Calculated properties

Task: estimate the r2SCAN+DMFT at 600 K, paramagnetic result for Ti2O3 [C2/c] (double counting: following, bands: r2scan, kelvin: 600).
Answer: gap of the paramagnet by DMFT 0.0 eV and largest instantaneous local moment along one axis by DMFT 1.32 μB
Experimentally, Ti2O3 (corundum, R-3c) has a band gap of 0.2 eV (approximate, semiconducting phase below 390 K).

Q: What does PBEsol+DMFT at 600 K, paramagnetic give for MnSi2B2O8 [#62] (double counting: following, bands: pbesol, kelvin: 600)?
A: The gap of the paramagnet by DMFT is 6.6 eV, the paramagnet's largest lasting local moment along one axis by DMFT is 4.90 μB and the largest instantaneous local moment along one axis by DMFT is 4.91 μB.

Task: estimate the PBEsol+DMFT at 600 K, paramagnetic result for Mg2V3S5 [C2/c] (double counting: following, bands: pbesol, kelvin: 600).
Answer: gap of the paramagnet by DMFT 1.4 eV, paramagnet's largest lasting local moment along one axis by DMFT 2.91 μB and largest instantaneous local moment along one axis by DMFT 3.05 μB

Task: estimate the r2SCAN+DMFT at 600 K, paramagnetic result for MgVSe2 [#51] (double counting: following, bands: r2scan, kelvin: 600).
Answer: gap of the paramagnet by DMFT 1.6 eV, paramagnet's largest lasting local moment along one axis by DMFT 2.93 μB and largest instantaneous local moment along one axis by DMFT 3.04 μB

Q: What does r2SCAN+DMFT at 600 K, paramagnetic give for Mo2Si2O7 [#12] (double counting: following, bands: r2scan, kelvin: 600)?
A: The gap of the paramagnet by DMFT is 2.5 eV, the paramagnet's largest lasting local moment along one axis by DMFT is 2.84 μB and the largest instantaneous local moment along one axis by DMFT is 2.98 μB.

Q: What does PBEsol+DMFT at 600 K, paramagnetic give for Ca2FeMoO6 [#2] (double counting: following, kelvin: 600)?
A: The gap of the paramagnet by DMFT is 0.0 eV, the paramagnet's largest lasting local moment along one axis by DMFT is 4.70 μB and the largest instantaneous local moment along one axis by DMFT is 4.70 μB.

Q: What does r2SCAN+DMFT at 600 K, paramagnetic give for CsNiO2 [#122] (double counting: following, bands: r2scan, kelvin: 600)?
A: The gap of the paramagnet by DMFT is 0.0 eV, the paramagnet's largest lasting local moment along one axis by DMFT is 0.67 μB and the largest instantaneous local moment along one axis by DMFT is 1.59 μB.

Q: What does PBEsol+DMFT at 600 K, paramagnetic give for Li3Fe2O5 [#2] (double counting: following, bands: pbesol, kelvin: 600)?
A: The gap of the paramagnet by DMFT is 0.6 eV, the paramagnet's largest lasting local moment along one axis by DMFT is 4.59 μB and the largest instantaneous local moment along one axis by DMFT is 4.63 μB.

Q: What does PBEsol+DMFT at 600 K, paramagnetic give for NiRuCl6 [#148] (double counting: following, kelvin: 600)?
A: The gap of the paramagnet by DMFT is 0.0 eV, the paramagnet's largest lasting local moment along one axis by DMFT is 1.80 μB and the largest instantaneous local moment along one axis by DMFT is 2.08 μB.

Task: estimate the r2SCAN+DMFT at 600 K, paramagnetic result for CaVSi2O6 [#15] (double counting: following, bands: r2scan, kelvin: 600).
Answer: gap of the paramagnet by DMFT 3.8 eV, paramagnet's largest lasting local moment along one axis by DMFT 2.94 μB and largest instantaneous local moment along one axis by DMFT 3.00 μB

Q: What does PBEsol+DMFT at 600 K, paramagnetic give for La2MoO5 [#62] (double counting: following, bands: pbesol, kelvin: 600)?
A: The gap of the paramagnet by DMFT is 0.6 eV, the paramagnet's largest lasting local moment along one axis by DMFT is 1.77 μB and the largest instantaneous local moment along one axis by DMFT is 2.15 μB.

Task: estimate the PBEsol+DMFT at 600 K, paramagnetic result for Gd2Ru2O7 [Fd-3m] (double counting: following, bands: pbesol, kelvin: 600).
Answer: gap of the paramagnet by DMFT 0.0 eV, paramagnet's largest lasting local moment along one axis by DMFT 1.64 μB and largest instantaneous local moment along one axis by DMFT 2.06 μB

Task: estimate the PBEsol+DMFT at 600 K, paramagnetic result for KNiO2 [#12] (double counting: following, kelvin: 600).
Answer: gap of the paramagnet by DMFT 1.5 eV, paramagnet's largest lasting local moment along one axis by DMFT 1.10 μB and largest instantaneous local moment along one axis by DMFT 1.35 μB

Task: estimate the PBEsol+DMFT at 600 K, paramagnetic result for Co2GeS4 [#121] (double counting: following, bands: pbesol, kelvin: 600).
Answer: gap of the paramagnet by DMFT 1.9 eV, paramagnet's largest lasting local moment along one axis by DMFT 2.73 μB and largest instantaneous local moment along one axis by DMFT 2.79 μB

Q: What does r2SCAN+DMFT at 600 K, paramagnetic give for MgVO3 [#74] (double counting: following, bands: r2scan, kelvin: 600)?
A: The gap of the paramagnet by DMFT is 1.5 eV, the paramagnet's largest lasting local moment along one axis by DMFT is 1.01 μB and the largest instantaneous local moment along one axis by DMFT is 1.57 μB.

Q: What does r2SCAN+DMFT at 600 K, paramagnetic give for AlVBO4 [Pnma] (double counting: following, bands: r2scan, kelvin: 600)?
A: The gap of the paramagnet by DMFT is 4.4 eV and the paramagnet's largest lasting local moment along one axis by DMFT is 3.00 μB.

Q: What does r2SCAN+DMFT at 600 K, paramagnetic give for HfV(BO3)2 [R-3] (double counting: following, bands: r2scan, kelvin: 600)?
A: The gap of the paramagnet by DMFT is 3.5 eV, the paramagnet's largest lasting local moment along one axis by DMFT is 2.97 μB and the largest instantaneous local moment along one axis by DMFT is 3.02 μB.

Q: What does PBEsol+DMFT at 600 K, paramagnetic give for MgCd2FeSn2O8 [#17] (double counting: following, bands: pbesol, kelvin: 600)?
A: The gap of the paramagnet by DMFT is 0.5 eV and the paramagnet's largest lasting local moment along one axis by DMFT is 3.87 μB.

Q: What does r2SCAN+DMFT at 600 K, paramagnetic give for VO [Pmmn] (double counting: following, bands: r2scan, kelvin: 600)?
A: The gap of the paramagnet by DMFT is 2.5 eV, the paramagnet's largest lasting local moment along one axis by DMFT is 2.90 μB and the largest instantaneous local moment along one axis by DMFT is 2.94 μB.

Q: What does PBEsol+DMFT at 600 K, paramagnetic give for NaMn2O4 [Pnma] (double counting: following, bands: pbesol, kelvin: 600)?
A: The gap of the paramagnet by DMFT is 1.5 eV, the paramagnet's largest lasting local moment along one axis by DMFT is 3.88 μB and the largest instantaneous local moment along one axis by DMFT is 3.97 μB.

Q: What does PBEsol+DMFT at 600 K, paramagnetic give for CoO [#223] (double counting: following, kelvin: 600)?
A: The gap of the paramagnet by DMFT is 2.7 eV, the paramagnet's largest lasting local moment along one axis by DMFT is 2.90 μB and the largest instantaneous local moment along one axis by DMFT is 2.90 μB.

Q: What does PBEsol+DMFT at 600 K, paramagnetic give for Sr3Co2O6 [#64] (double counting: following, kelvin: 600)?
A: The gap of the paramagnet by DMFT is 1.7 eV, the paramagnet's largest lasting local moment along one axis by DMFT is 3.60 μB and the largest instantaneous local moment along one axis by DMFT is 3.67 μB.

Task: estimate the r2SCAN+DMFT at 600 K, paramagnetic result for LiMoSiO4 [Pnma] (double counting: following, bands: r2scan, kelvin: 600).
Answer: gap of the paramagnet by DMFT 2.5 eV, paramagnet's largest lasting local moment along one axis by DMFT 2.84 μB and largest instantaneous local moment along one axis by DMFT 2.98 μB

Q: What does PBEsol+DMFT at 600 K, paramagnetic give for Pr3CoO6 [#36] (double counting: following, kelvin: 600) (remark: 4f levels left out; 4f moments left out)?
A: The gap of the paramagnet by DMFT is 2.3 eV, the paramagnet's largest lasting local moment along one axis by DMFT is 3.70 μB and the largest instantaneous local moment along one axis by DMFT is 3.70 μB.